DFT results

Q: What does r²SCAN give for an O atom (neighbours Zn at 1.98 Å (which has 5 O), Zn at 1.99 Å (4 O), Zn at 2.04 Å (4 O), In at 2.05 Å (5 O)) in low-density amorphous structure of InGaZnO4 at 5.53 grams per cubic centimetre (quenched structure 8, no defects) (remark: not checked against measurements; a learned potential made the glass)?
A: The ΔE_B(O 1s, initial state) with respect to the pristine-film O average is 0.12 eV.